SrPd<sub>2</sub>F<sub>6</sub> (C2/m) | r2SCAN + spin-orbit coupling | valence-band spin splitting: 0.00 meV | spin-splitting parameter α of the valence band: 0.00 eV Å | CB spin splitting: 0.00 meV | spin-splitting coefficient α<sub>CB</sub>: 0.00 eV Å
SrSiO<sub>3</sub> (strontium metasilicate) (R-3c) | r2SCAN + spin-orbit coupling | valence-band spin splitting: 0.00 meV | spin-splitting parameter α of the valence band: 0.00 eV Å | CB spin splitting: 0.00 meV | spin-splitting coefficient α<sub>CB</sub>: 0.00 eV Å
Ag<sub>3</sub>Sc<sub>3</sub>TiSe<sub>8</sub> (R-3m) | r2SCAN + spin-orbit coupling | valence-band spin splitting: 0.00 meV | spin-splitting parameter α of the valence band: 0.00 eV Å | CB spin splitting: 0.00 meV | spin-splitting coefficient α<sub>CB</sub>: 0.00 eV Å
Zn<sub>3</sub>TeO<sub>6</sub> (zinc orthotellurate) (C2/c) | r2SCAN + spin-orbit coupling | valence-band spin splitting: 0.00 meV | spin-splitting parameter α of the valence band: 0.00 eV Å | CB spin splitting: 0.00 meV | spin-splitting coefficient α<sub>CB</sub>: 0.00 eV Å
NaCdCl3 (R-3) | r2SCAN + spin-orbit coupling | valence-band spin splitting: 0.00 meV | spin-splitting parameter α of the valence band: 0.00 eV Å | CB spin splitting: 0.00 meV | spin-splitting coefficient α<sub>CB</sub>: 0.00 eV Å
Ca(OH)At (C2/m) | r2SCAN + spin-orbit coupling | valence-band spin splitting: 0.00 meV | spin-splitting parameter α of the valence band: 0.00 eV Å | CB spin splitting: 0.00 meV | spin-splitting coefficient α<sub>CB</sub>: 0.00 eV Å
KHgP<sub>3</sub>O<sub>9</sub> (P2<sub>1</sub>2<sub>1</sub>2<sub>1</sub>) | r2SCAN + spin-orbit coupling | valence-band spin splitting: 6 meV | CB spin splitting: 0.00 meV
LiTiF<sub>5</sub> (C2/c) | r2SCAN + spin-orbit coupling | valence-band spin splitting: 0.00 meV | spin-splitting parameter α of the valence band: 0.00 eV Å | CB spin splitting: 0.00 meV | spin-splitting coefficient α<sub>CB</sub>: 0.00 eV Å
AsTeS<sub>3</sub> (P2<sub>1</sub>/c) | r2SCAN + spin-orbit coupling | valence-band spin splitting: 0.00 meV | spin-splitting parameter α of the valence band: 0.00 eV Å | CB spin splitting: 0.00 meV | spin-splitting coefficient α<sub>CB</sub>: 0.00 eV Å
C<sub>16</sub>H<sub>24</sub>N<sub>6</sub>O<sub>10</sub> (P-1) | r2SCAN + spin-orbit coupling | valence-band spin splitting: 0.00 meV | spin-splitting parameter α of the valence band: 0.00 eV Å | CB spin splitting: 0.00 meV | spin-splitting coefficient α<sub>CB</sub>: 0.00 eV Å
Ba<sub>4</sub>InSbO<sub>8</sub> (Cmmm) | r2SCAN + spin-orbit coupling | valence-band spin splitting: 0.00 meV | spin-splitting parameter α of the valence band: 0.00 eV Å | CB spin splitting: 0.00 meV | spin-splitting coefficient α<sub>CB</sub>: 0.00 eV Å
Tl<sub>6</sub>Br<sub>5</sub>F (C2/m) | r2SCAN + spin-orbit coupling | valence-band spin splitting: 0.00 meV | spin-splitting parameter α of the valence band: 0.00 eV Å | CB spin splitting: 0.00 meV | spin-splitting coefficient α<sub>CB</sub>: 0.00 eV Å
CsAsH2 (Pmmn) | r2SCAN + spin-orbit coupling | valence-band spin splitting: 0.00 meV | spin-splitting parameter α of the valence band: 0.00 eV Å | CB spin splitting: 0.00 meV | spin-splitting coefficient α<sub>CB</sub>: 0.00 eV Å
K<sub>3</sub>YSi<sub>2</sub>O<sub>7</sub> (P6<sub>3</sub>/mmc) | r2SCAN + spin-orbit coupling | valence-band spin splitting: 0.00 meV | spin-splitting parameter α of the valence band: 0.00 eV Å | CB spin splitting: 0.00 meV | spin-splitting coefficient α<sub>CB</sub>: 0.00 eV Å
Ag7NbS6 (P1) | r2SCAN + spin-orbit coupling | valence-band spin splitting: 54 meV | CB spin splitting: 0.00 meV
C<sub>6</sub>H<sub>6</sub>N<sub>4</sub>S<sub>4</sub> (C2/c) | r2SCAN + spin-orbit coupling | valence-band spin splitting: 0.00 meV | spin-splitting parameter α of the valence band: 0.00 eV Å | CB spin splitting: 0.00 meV | spin-splitting coefficient α<sub>CB</sub>: 0.00 eV Å
Mg<sub>2</sub>HgZnS<sub>4</sub> (I-42m) | r2SCAN + spin-orbit coupling | valence-band spin splitting: 2 meV | spin-splitting parameter α of the valence band: 0.14 eV Å | CB spin splitting: 0.00 meV
Na2HgF4 (I41/amd) | r2SCAN + spin-orbit coupling | valence-band spin splitting: 0.00 meV | spin-splitting parameter α of the valence band: 0.00 eV Å | CB spin splitting: 0.00 meV | spin-splitting coefficient α<sub>CB</sub>: 0.00 eV Å
Cs<sub>5</sub>AsS<sub>4</sub>Br<sub>2</sub> (Amm2) | r2SCAN + spin-orbit coupling | valence-band spin splitting: 3 meV | CB spin splitting: 1 meV
ZnBeS2 (P-4m2) | r2SCAN + spin-orbit coupling | valence-band spin splitting: 0.00 meV | CB spin splitting: 0.00 meV
Rb<sub>2</sub>AgCuF<sub>8</sub> (Immm) | r2SCAN + spin-orbit coupling | valence-band spin splitting: 0.00 meV | spin-splitting parameter α of the valence band: 0.00 eV Å | CB spin splitting: 0.00 meV | spin-splitting coefficient α<sub>CB</sub>: 0.00 eV Å
NaLa(SO<sub>4</sub>)<sub>2</sub>·H<sub>2</sub>O (P3<sub>1</sub>21) | r2SCAN + spin-orbit coupling | valence-band spin splitting: 2 meV | CB spin splitting: 10 meV
FeAsTe (P21) | r2SCAN + spin-orbit coupling | valence-band spin splitting: 86 meV | CB spin splitting: 5 meV
RbHf2(PO4)3 (R-3c) | r2SCAN + spin-orbit coupling | valence-band spin splitting: 0.00 meV | spin-splitting parameter α of the valence band: 0.00 eV Å | CB spin splitting: 0.00 meV | spin-splitting coefficient α<sub>CB</sub>: 0.00 eV Å
SrSnS2 (P21/c) | r2SCAN + spin-orbit coupling | valence-band spin splitting: 0.00 meV | spin-splitting parameter α of the valence band: 0.00 eV Å | CB spin splitting: 0.00 meV | spin-splitting coefficient α<sub>CB</sub>: 0.00 eV Å
RbLuMo2O8 (P-3m1) | r2SCAN + spin-orbit coupling | valence-band spin splitting: 0.00 meV | spin-splitting parameter α of the valence band: 0.00 eV Å | CB spin splitting: 0.00 meV | spin-splitting coefficient α<sub>CB</sub>: 0.00 eV Å
NaRa<sub>4</sub>B<sub>3</sub>N<sub>6</sub> (Im-3m) | r2SCAN + spin-orbit coupling | valence-band spin splitting: 0.00 meV | spin-splitting parameter α of the valence band: 0.00 eV Å | CB spin splitting: 0.00 meV | spin-splitting coefficient α<sub>CB</sub>: 0.00 eV Å
Na<sub>3</sub>AsS<sub>3</sub> (sodium thioarsenite) (P2<sub>1</sub>3) | r2SCAN + spin-orbit coupling | valence-band spin splitting: 16 meV | CB spin splitting: 7 meV
Nb4Ir5Sb5 (I-4) | r2SCAN + spin-orbit coupling | valence-band spin splitting: 9 meV | spin-splitting parameter α of the valence band: 0.18 eV Å | CB spin splitting: 8 meV | spin-splitting coefficient α<sub>CB</sub>: 0.15 eV Å
YTiBO<sub>5</sub> (C2/c) | r2SCAN + spin-orbit coupling | valence-band spin splitting: 0.00 meV | spin-splitting parameter α of the valence band: 0.00 eV Å | CB spin splitting: 0.00 meV | spin-splitting coefficient α<sub>CB</sub>: 0.00 eV Å
KLiTiS<sub>3</sub> (C2/c) | r2SCAN + spin-orbit coupling | valence-band spin splitting: 0.00 meV | spin-splitting parameter α of the valence band: 0.00 eV Å | CB spin splitting: 0.00 meV | spin-splitting coefficient α<sub>CB</sub>: 0.00 eV Å
SrAlTaO5 (C2/c) | r2SCAN + spin-orbit coupling | valence-band spin splitting: 0.00 meV | spin-splitting parameter α of the valence band: 0.00 eV Å | CB spin splitting: 0.00 meV | spin-splitting coefficient α<sub>CB</sub>: 0.00 eV Å